Computed values

C12H12F8I2N2 (P21/c) by r2SCAN+rVV10 -> magnitude of e²qQ/h at the I site 2117 MHz, position of the highest-frequency peak in the iodine NQR spectrum 635 MHz
Sr3AlO (Pm-3m) by r2SCAN+rVV10 -> magnitude of e²qQ/h at the Al site 4.15 MHz, position of the highest-frequency peak in the aluminum NQR spectrum 1.25 MHz, O-site V_zz -0.79 ×10²¹ V/m², asymmetry parameter of the electric field gradient at O 0.00, magnitude of e²qQ/h at the O site 0.488 MHz, position of the highest-frequency peak in the oxygen NQR spectrum 0.146 MHz
TiRh3Zn2 (P4/mmm) by r²SCAN -> magnitude of e²qQ/h at the Zn site 0.687 MHz, position of the highest-frequency peak in the zinc NQR spectrum 0.206 MHz
BiSc8S4 (I4/m) by r²SCAN -> magnitude of e²qQ/h at the S site 1.69 MHz, position of the highest-frequency peak in the sulfur NQR spectrum 0.858 MHz
AuGeAs (C2) by r²SCAN -> magnitude of e²qQ/h at the As site 81.5 MHz, position of the highest-frequency peak in the arsenic NQR spectrum 41.3 MHz
Ti8Co2PdSb4 (I-42m) by r²SCAN -> magnitude of e²qQ/h at the Co site 13.9 MHz, position of the highest-frequency peak in the cobalt NQR spectrum 2.91 MHz, Pd-site V_zz -1.08 ×10²¹ V/m², asymmetry parameter of the electric field gradient at Pd 0.00, magnitude of e²qQ/h at the Pd site 17.3 MHz, position of the highest-frequency peak in the palladium NQR spectrum 5.19 MHz
Co4AlGe3 (R3) by r²SCAN -> magnitude of e²qQ/h at the Ge site 35.7 MHz, position of the highest-frequency peak in the germanium NQR spectrum 5.92 MHz
MoNi2Pd5 (Pbam) by r²SCAN -> magnitude of e²qQ/h at the Ni site 14.7 MHz, position of the highest-frequency peak in the nickel NQR spectrum 7.40 MHz
Ba2Zn4In3Al (P-4m2) by r²SCAN -> magnitude of e²qQ/h at the Al site 6.08 MHz, position of the highest-frequency peak in the aluminum NQR spectrum 1.82 MHz
VRuRhGe (I-4m2) by r²SCAN -> magnitude of e²qQ/h at the Ru site 33.7 MHz, position of the highest-frequency peak in the ruthenium NQR spectrum 8.96 MHz, Rh-site V_zz 3.08 ×10²¹ V/m², asymmetry parameter of the electric field gradient at Rh 0.54, Ge-site V_zz 1.16 ×10²¹ V/m², asymmetry parameter of the electric field gradient at Ge 0.00
SrMgRh2Ga2 (P-3m1) by r²SCAN -> magnitude of e²qQ/h at the Mg site 7.92 MHz, position of the highest-frequency peak in the magnesium NQR spectrum 2.38 MHz, Rh-site V_zz -1.83 ×10²¹ V/m², asymmetry parameter of the electric field gradient at Rh 0.00, Ga-site V_zz 3.29 ×10²¹ V/m², asymmetry parameter of the electric field gradient at Ga 0.00
Cs2KNpO5 (Immm) by r²SCAN -> magnitude of e²qQ/h at the K site 3.92 MHz, position of the highest-frequency peak in the potassium NQR spectrum 1.96 MHz, Np-site V_zz -46.4 ×10²¹ V/m², asymmetry parameter of the electric field gradient at Np 0.11
Rb2KTiBr6 (Pmmn) by r2SCAN+U+rVV10 -> magnitude of e²qQ/h at the K site 1.04 MHz, position of the highest-frequency peak in the potassium NQR spectrum 0.549 MHz, Ti-site V_zz 8.62 ×10²¹ V/m², asymmetry parameter of the electric field gradient at Ti 0.07, magnitude of e²qQ/h at the Ti site 51.5 MHz, position of the highest-frequency peak in the titanium NQR spectrum 11.0 MHz
C12H9ClN2O4S (Cc) by r2SCAN+rVV10 -> magnitude of e²qQ/h at the Cl site 69.3 MHz, position of the highest-frequency peak in the chlorine NQR spectrum 34.7 MHz
LaAu5Al2 (Immm) by r²SCAN -> magnitude of e²qQ/h at the Al site 8.28 MHz, position of the highest-frequency peak in the aluminum NQR spectrum 2.37 MHz
Sc2HfTiAs4 (P2/m) by r²SCAN -> magnitude of e²qQ/h at the Ti site 8.78 MHz, position of the highest-frequency peak in the titanium NQR spectrum 1.80 MHz
lithium hydroxide chloride (Li2(OH)Cl) (Pnma) by r²SCAN -> magnitude of e²qQ/h at the O site 7.71 MHz, position of the highest-frequency peak in the oxygen NQR spectrum 2.31 MHz, H-site V_zz 4.32 ×10²¹ V/m², asymmetry parameter of the electric field gradient at H 0.00, magnitude of e²qQ/h at the H site 0.298 MHz, position of the highest-frequency peak in the hydrogen NQR spectrum 0.224 MHz
Li2CaZrCl8 (P-1) by r2SCAN+rVV10 -> magnitude of e²qQ/h at the Ca site 2.86 MHz, position of the highest-frequency peak in the calcium NQR spectrum 0.566 MHz, Zr-site V_zz 6.84 ×10²¹ V/m², asymmetry parameter of the electric field gradient at Zr 0.57, magnitude of e²qQ/h at the Zr site 29.1 MHz, position of the highest-frequency peak in the zirconium NQR spectrum 8.26 MHz
strontium germanate (SrGeO3) (P2_12_12_1) by r²SCAN -> magnitude of e²qQ/h at the Ge site 62.5 MHz, position of the highest-frequency peak in the germanium NQR spectrum 9.75 MHz
Li2SrBe4O6 (P4/ncc) by r²SCAN -> magnitude of e²qQ/h at the Sr site 6.53 MHz, position of the highest-frequency peak in the strontium NQR spectrum 1.09 MHz, Be-site V_zz 0.184 ×10²¹ V/m², asymmetry parameter of the electric field gradient at Be 0.55, magnitude of e²qQ/h at the Be site 0.235 MHz, position of the highest-frequency peak in the beryllium NQR spectrum 0.123 MHz
V6PdAl (Pm-3) by r²SCAN -> magnitude of e²qQ/h at the Pd site 9.10 MHz, position of the highest-frequency peak in the palladium NQR spectrum 2.73 MHz, Al-site V_zz 0.12 ×10²¹ V/m², asymmetry parameter of the electric field gradient at Al 0.00, magnitude of e²qQ/h at the Al site 0.427 MHz, position of the highest-frequency peak in the aluminum NQR spectrum 0.128 MHz
CaCuPtO4 (Imma) by r2SCAN+U -> magnitude of e²qQ/h at the Cu site 76.1 MHz, position of the highest-frequency peak in the copper NQR spectrum 38.4 MHz
Ba3CaTc2N6 (P-3m1) by r²SCAN -> magnitude of e²qQ/h at the Tc site 52.8 MHz, position of the highest-frequency peak in the technetium NQR spectrum 8.80 MHz, N-site V_zz 5.83 ×10²¹ V/m², asymmetry parameter of the electric field gradient at N 0.31, magnitude of e²qQ/h at the N site 2.88 MHz, position of the highest-frequency peak in the nitrogen NQR spectrum 2.38 MHz
MnPa2MoO8 (I-4m2) by r2SCAN+U -> magnitude of e²qQ/h at the Mo site 0.377 MHz, position of the highest-frequency peak in the molybdenum NQR spectrum 0.113 MHz, O-site V_zz 3.68 ×10²¹ V/m², asymmetry parameter of the electric field gradient at O 0.22, magnitude of e²qQ/h at the O site 2.28 MHz, position of the highest-frequency peak in the oxygen NQR spectrum 0.677 MHz
NiPdTe6 (R-3) by r2SCAN+rVV10 -> magnitude of e²qQ/h at the Pd site 21.5 MHz, position of the highest-frequency peak in the palladium NQR spectrum 6.44 MHz, Te-site V_zz -18.1 ×10²¹ V/m², asymmetry parameter of the electric field gradient at Te 0.82
CaLa2Te3 (Immm) by r2SCAN+rVV10 -> magnitude of e²qQ/h at the La site 3.36 MHz, position of the highest-frequency peak in the lanthanum NQR spectrum 0.684 MHz
LiSrNb2O6F (I-4m2) by r²SCAN -> magnitude of e²qQ/h at the Sr site 19.3 MHz, position of the highest-frequency peak in the strontium NQR spectrum 3.22 MHz, Nb-site V_zz 6.24 ×10²¹ V/m², asymmetry parameter of the electric field gradient at Nb 0.09, magnitude of e²qQ/h at the Nb site 48.3 MHz, position of the highest-frequency peak in the niobium NQR spectrum 8.04 MHz
Ca2Ag4Ga3Al (P-4m2) by r²SCAN -> magnitude of e²qQ/h at the Al site 4.30 MHz, position of the highest-frequency peak in the aluminum NQR spectrum 1.29 MHz
VCoNi6 (Amm2) by r²SCAN -> magnitude of e²qQ/h at the Co site 7.57 MHz, position of the highest-frequency peak in the cobalt NQR spectrum 1.56 MHz
LaNi2GaSb (P4/nmm) by r²SCAN -> magnitude of e²qQ/h at the Ga site 4.31 MHz, position of the highest-frequency peak in the gallium NQR spectrum 2.16 MHz, Sb-site V_zz 5.14 ×10²¹ V/m², asymmetry parameter of the electric field gradient at Sb 0.00, magnitude of e²qQ/h at the Sb site 67.5 MHz, position of the highest-frequency peak in the antimony NQR spectrum 20.3 MHz
RbCuZrSe2S (Cmcm) by r²SCAN -> magnitude of e²qQ/h at the Cu site 10.9 MHz, position of the highest-frequency peak in the copper NQR spectrum 5.88 MHz, Zr-site V_zz -1.57 ×10²¹ V/m², asymmetry parameter of the electric field gradient at Zr 0.76, magnitude of e²qQ/h at the Zr site 6.70 MHz, position of the highest-frequency peak in the zirconium NQR spectrum 1.84 MHz
LiCd2AlTe4 (I-4) by r2SCAN+rVV10 -> magnitude of e²qQ/h at the Al site 0.453 MHz, position of the highest-frequency peak in the aluminum NQR spectrum 0.136 MHz, Te-site V_zz -22.1 ×10²¹ V/m², asymmetry parameter of the electric field gradient at Te 0.60